Crystal; Symmetry; Case; Method; Result
RhIn₂; #140; -; MACE-MPA-0 (machine-learned potential); "elastic modulus C44 39.08 GPa; isotropic Poisson ratio (VRH) 0.264; v_L (polycrystal) 3.759 km s⁻¹; S-wave velocity of the polycrystalline material 2.128 km s⁻¹; Debye temperature (elastic) 256.7 K"
Rb₂MnBr₄; #139; Sr-on-Rb substitution, site fraction 1/8; DFT (PBEsol); ΔE_sub 0.08 eV
Mg12In3Ga; P4/mmm; Al substituting for Mg (site 4 of 5), 1 in 48; DFT (PBEsol); ΔE_sub 0.25 eV
Y2SSeH2; P-3m1; -; SG4; hole effective mass (harmonic mean over directions) 0.213 m_0
LiCaAs; #129; neutral As antisite on the Li site, cell size N_atoms = 24; DFT (r2SCAN); "calculated largest eigenvalue gap in the neighborhood of the Fermi level 0.842 eV; calculated electronic gap between occupied and empty levels 0.842 eV"
Zn₃S₂Te(10-10); #186; thickness t = 10.3 Å; MACE-MPA-0 (machine-learned potential); surface energy σ 0.41 J/m^2
In₆N₃PAs₂; #156; Mg-on-In substitution (site 1 of 6), site fraction 1/18; DFT (PBEsol); D(E) averaged from about 0.4 eV below to about 0.4 eV above E_F 0.161 states/eV per atom
SnSi3; Imm2; (010) surface, 6.6 Å film, hydrogen-capped; N12-SX; calculated minimum vertical band gap 1.514 eV
ordered TiFeRhGa₀.₅Al₀.₅; #115; -; PBEsol+DMFT; "long-time d-shell moment in the paramagnet (maximum over sites) 0.068 Bohr magnetons; largest unscreened (instantaneous) d-shell local moment 1.677 Bohr magnetons"
Ti₆FeIn₂; #189; neutral Fe antisite on the In site, cell size N_atoms = 27; TM; D(E) averaged from about 0.4 eV below to about 0.4 eV above E_F 1.238 states/eV per atom
CaAlSi; #109; -; DFT (r2SCAN); D(E) averaged from about 0.2 eV below to about 0.2 eV above E_F 0.326 states/eV per atom
Zr₃VTe₈; #166; -; rVV10; ΔH_f -0.65 eV per atom